## α-cristobalite SiO2(101) with 4.9 single silanols per nm², etch step (*O)3SiBr + H2O(g) → (*O)3Si(OH) + HBr(g) (H2O replacing Br), 1.63 nm² cell
r²SCAN+rVV10 results
Si-O distance at the transition state (a bond that the reaction forms): 1.97 Å
Br-H distance at the transition state (a bond that the reaction forms): 2.51 Å
oxygen–hydrogen separation in the transition state for the bond that breaks: 0.97 Å
silicon–bromine separation in the transition state for the bond that breaks: 2.35 Å

## low-density a-InGaZnO4 model with ρ = 5.53 g·cm⁻³, Ga atom (bonded to 4 O; 2.31 Å from the defect) at interstitial H (charge -1; as a hydroxyl; nearest metals Ga at 2.3 Å, Zn at 2.6 Å, In at 2.8 Å, In at 2.8 Å and Zn at 2.9 Å)
DFT (r2SCAN) results
remark: such values missed their lab check; a learned potential made the glass; it may ionize in a larger cell; metals trap two of the electrons, and in HSE06 such forms are almost never as stable as charge +1; includes a lasting rearrangement of the glass
⁷¹Ga quadrupole coupling constant (C_Q): -19.8 MHz
quadrupolar asymmetry: 0.84

## hydroxylated TiO2(001) (anatase), 4.7 terminal OH nm⁻², etch step *Ti + *OH + HF(g) + H2O(g) → *Ti-F + H2O(g) + H2O(g) (HF turning OH into H2O, with H2O as the proton's relay), lateral cell area of 1.28 nm²
transition-state theory on ωB97M-V//r²SCAN+rVV10 results
remark: not checked against measurements; the products lie above the transition state
log10 of the rate coefficient in s⁻¹ for crossing the activation barrier from the adsorbed state, 25 °C: 3.2
log10 of the rate coefficient in s⁻¹ for crossing the activation barrier from the adsorbed state, 250 °C: 7.1
log10 of the rate coefficient in s⁻¹ for crossing the activation barrier from the adsorbed state, 600 °C: 9.2

## the reaction CHNH2* → NH2* + CH* on Ni/Si-terminated NiSi(111)
rev-vdW-DF2 results
remark: this method missed its lab check
energy barrier for the surface reaction from the adsorbed initial state: 0.70 eV

## the reaction Mo((CH3)3CN)* + O* → Mo(CH3C(CH2)(CH3)N)* + OH* on Mo(110)
harmonic transition-state theory on r²SCAN+rVV10//rev-vdW-DF2 results
remark: the same calculation in rev-vdW-DF2 missed its lab check on barriers; a bond is so stretched that an adsorbate may be little more than its pieces; a ligand is bound by another atom than usual; the barrier may be far too high, as the path may not begin at the reactant's lowest pose
base-10 logarithm of the per-site forward rate constant in s⁻¹ at 200 °C and unit coverages: -5.8
base-10 logarithm of the per-site forward rate constant in s⁻¹ at 300 °C and unit coverages: -2.6
base-10 logarithm of the per-site forward rate constant in s⁻¹ at 400 °C and unit coverages: -0.3

## monoclinic ZrO2 [P21/c], O–O defect pair (O_i–O_i), energetically preferred configuration in each charge state
DD-r²SCAN results
remark: not checked against measurements
relaxation volume (charge state +1, electron reservoir at the VBM): 9.4 Å3
relaxation volume in charge state +1 with the Fermi level at the conduction band minimum: 9.7 Å3

## bare Cu(111), inhibitor layer of pentanenitrile (bound by BuCN → C5H8N* + ½ H2), 1.48 nm² cell
r²SCAN+rVV10 results
remark: this method missed its lab check on layers' densities and losses; the full layer is unfavourable at 200 °C and 100 Pa; this layer may not form
stepwise reaction energy per added molecule for a coverage increase from 5.4 to 6.1 molecules/nm²: 0.27 eV
stepwise reaction energy per added molecule for a coverage increase from 6.1 to 6.7 molecules/nm²: 0.68 eV

## hydroxylated β-Ga2O3(010) at a terminal OH coverage of 5.8 nm⁻² and a bridging OH coverage of 5.8 nm⁻², surface O atom (bonded to 3 Ga; 1.9 Å below the surface's top heavy atom; one of 4 alike)
r²SCAN+rVV10 results
shortest O–Ga bond length: 1.83 Å
O-Ga bond length (max): 1.97 Å

## monoclinic HfO2 [P21/c], interstitial W, charge -1, spin 1/2, about C1 symmetry, nucleus: Hf with 7 O at 2.04 to 2.23 Å, 5.24 Å from the atom with the most spin
hybrid DFT (HSE06) results
remark: hardly checked against measurements for such a metal; the isotropic part lacks core polarization
¹⁷⁷Hf A-tensor eigenvalue of smallest magnitude: 11.1 MHz
¹⁷⁷Hf principal hyperfine coupling constant (middle by magnitude): 11.5 MHz
largest-magnitude principal value of the ¹⁷⁷Hf hyperfine tensor: 14.4 MHz

## otherwise clean silicon (001) surface with (2×1) terraces separated by rebonded SB steps, reaction Br* + H* → HBr(g) (recombinative desorption) at two neighbouring rebonded atoms at a step's foot (Si-Br and Si-H), 4.73 nm² slab cell
HSE06-D3(BJ)//r²SCAN+rVV10 results
remark: r2SCAN+rVV10 missed its lab check on barriers; a structure isn't fully relaxed; no saddle was found; other bonds change too; the steps were kept buckled, though a level form with spins is lower in some methods
activation energy: 3.20 eV

## Rh [Fm-3m], Cu on Rh's site
DFT (PBEsol) results
remark: this method missed its lab check
isotropic elastic dipole (positive for lattice expansion): -2.7 eV

## Ru (0001), bare, reaction [C4H7O]* + Hf(MeCp)2Me(OMe) → Me* + [C4H7O]Hf(MeCp)2(OMe)* (Hf(MeCp)2Me(OMe) = methoxo(methyl)bis(methylcyclopentadienyl)hafnium) at a full inhibitor layer of butanal (bound by butanal → C4H7O* + ½ H2; 3.8 per nm²), lateral cell area: 1.57 nm²
optB88-vdW//r²SCAN+rVV10 results
remark: not checked against measurements; an unconfirmed saddle
saddle-point energy relative to the isolated reactants: 0.55 eV
ΔE‡ (from the adsorbed state): 1.57 eV